Simulation summary

r2SCAN+rVV10 gives Cs<sub>2</sub>NpSe<sub>2</sub>Br<sub>2</sub> in I4/mmm a Np–Se nearest-neighbor distance of 2.75 Å, a Np–Br nearest-neighbor distance of 2.89 Å and a Cs–Br nearest-neighbor distance of 3.62 Å.

r2SCAN+rVV10 gives C5H9N3O in P21/c a H–O nearest-neighbor distance of 0.99 Å, a H–N nearest-neighbor distance of 1.01 Å, a C–H nearest-neighbor distance of 1.08 Å and a C–N nearest-neighbor distance of 1.33 Å.